Compound & Symmetry & System & Theory & Result \\
\hline
Ca2Fe2Ge2N & C2/m, no. 12 & - & r2SCAN meta-GGA & modulus of rigidity 50.4 GPa; elastic modulus (E) 125 GPa; lateral contraction ratio ν 0.24; density 4.91 g/cm³; bulk modulus −V(∂P/∂V) 79.3 GPa; universal anisotropic index 0.62 \\
Sr2Pt3Si5 & Ibam, no. 72 & - & r2SCAN meta-GGA & σ_abs/V for a small spherical nanoparticle in water at λ = 400–700 nm 20 μm²/μm³; σ_abs/V for a small spherical nanoparticle in water at λ = 700–1350 nm 6.6 μm²/μm³ \\
Pt2NiGe & P4/mmm, no. 123 & - & r2SCAN meta-GGA & maximum sphere-projected spin moment 0.58 μ_B \\
Cs2SnTe4 & Pnma, no. 62 & 119Sn Mössbauer spectrum & r2SCAN+rVV10 & Sn isomer shift relative to CaSnO3 or SnO2 2.00 mm/s; Sn quadrupole splitting 0.98 mm/s; principal component of the electric field gradient at the tin site -10.9 ×10²¹ V/m²; Sn quadrupolar asymmetry parameter ηQ 0.73 \\